First-principles data

hybrid DFT (HSE06) predicts that the (1 0 0) surface plane of monoclinic Zn5MgO6 (C2/m) (thickness t = 19.1 Å) has a VBM depth below vacuum of 5.8 eV. hybrid DFT (HSE06) predicts that the (1 1 0) surface plane of half-Heusler lithium magnesium nitride (thickness t = 3.5 Å) has a VBM depth below vacuum of 3.8 eV. rev-vdW-DF2 predicts that the (0001) surface plane of hexagonal lithium arsenide (P63/mmc) (thickness t = 7.8 Å) has a VBM depth below vacuum of 3.1 eV. DFT-PBEsol predicts that the (1 0 1) surface plane of tetragonal ZnCu2Br4 (I-42m) (thickness t = 5.0 Å) has a VBM depth below vacuum of 5.5 eV. hybrid DFT (HSE06) gives the (11-20) surface of GaSiO3 (P-31m) (9.4 Å film) a VBM depth below vacuum of 8.2 eV. r²SCAN+D3(BJ)-ATM predicts that a sheet of Sn2O3 (C2/m) (2 layers) has a VBM depth below vacuum of 5.5 eV. DFT (r2SCAN) predicts that the (1 0 0) surface plane of tetragonal ordered In0.8Al0.2N (I-4m2) (thickness t = 6.9 Å) (remark: doubtful: the cells may differ in a second way, such as a distortion that only some of them made, so their differences needn't come from the stated change) has a VBM depth below vacuum of 5.4 eV. vdW-DF2 gives the (11-20) surface plane of hexagonal ScFrSe2 (P63/mmc) (thickness t = 8.0 Å) a VBM depth below vacuum of 4.3 eV.